Simulation summary

At the DFT (r2SCAN) level, Al at the coincidence-site interface formed by Rh(111) and wurtzite-type AlN(000-1) with N termination (solute at the most compressed of the Rh sites, 0.75 nm² of interface per solute, matching 4:3 surface unit cells, rotated 30°, AlN at -0.1% and -0.1% strain) (remark: not checked against measurements; an idealized interface, with no sites tried inside the AlN) shows a segregation energy from a substitutional site in bulk Rh (negative if bound) of -0.12 eV. At the transition-state theory on rev-vdW-DF2//r²SCAN+rVV10 level, the reaction O-AlMe2* + AcOH → O-AlMe(OAc)* + CH4 (co-reactant's ligand exchange; following O-H* + AlMe3 → O-AlMe2* + CH4; the grafted Al is bonded to one O and one OH of the surface) on OH-terminated α-cristobalite SiO2(101) with 4.9 OH nm⁻² as single silanols (A_cell = 1.63 nm²) (remark: r2SCAN+rVV10 missed its lab check on barriers) shows a log10 of the rate constant of crossing the barrier in s⁻¹ (from the adsorbed state, 100 °C) of 10.2, a log10 of the rate constant of crossing the barrier in s⁻¹ (from the adsorbed state, 200 °C) of 10.9, a log10 of the rate constant of crossing the barrier in s⁻¹ (from the adsorbed state, 300 °C) of 11.3 and a log10 of the rate constant of crossing the barrier in s⁻¹ (from the adsorbed state, 400 °C) of 11.7.